DFT results

- Ag-Cu compound AgCu (space group P21/m, no. 11), -1.5% [001] uniaxial strain: DFT (r2SCAN) longest center-to-vertex distance in the Cu coordination polyhedron 2.953 Å, average Poisson strain 0.605 %
- Zn4InPbSi2As8 (space group Amm2, no. 38), +2% [010] uniaxial strain: DFT (r2SCAN) volume 23.7 Å³/atom
- A15 V3Au, -1% [110] uniaxial strain: PBEsol+DMFT largest long-lived d-shell local moment in the paramagnetic state 0.544 μB, highest instantaneous on-site magnetic moment of the d electrons 1.995 μB, quasiparticle mass enhancement 1.525
- La-Rh-In-Ga compound La3Rh2InGa2 (space group Amm2, no. 38): DFT (LDA) volume 22.6 Å³/atom
- Cd3MgS3Te (space group Amm2): hybrid DFT (HSE06) computed smallest direct gap 0.458 eV
- PdCo2B (space group Cmcm): PET-OMat-S (machine-learned potential) (remark: without LO-TO splitting) top zone-centre optical mode 565 cm-1
- Mo3Se2S2 (space group C2/m, no. 12): rSCAN N(E) within ~0.2 eV of E_F 0.679 states/eV per atom
- YIn3AlN5 (yttrium indium aluminum nitride) (space group R3m, no. 160): r2SCAN+D3(BJ)-ATM lowest zone-centre optic mode frequency (negative when imaginary) 36.10 cm-1
- Ta3ZnN (space group Cmcm): HISS computed bandgap 0.00 eV
- Ge2Si (space group P-62m): DFT (r2SCAN) volume 17.9 Å³/atom
- Mg-Al compound MgAl3 (space group I4/mmm, no. 139), keeping the VAl3 lattice: MS-B86bl N(E) within ~0.2 eV of E_F 0.337 states/eV per atom, avg. Fermi velocity v_F 12.89 10⁵ m/s
- Ag-Au-Cu-In compound AgAu2CuIn2 (space group P3m1, no. 156): DFT (LDA) (remark: doubtful: it includes the strain energy of another functional's geometry) formation energy -0.03 eV/atom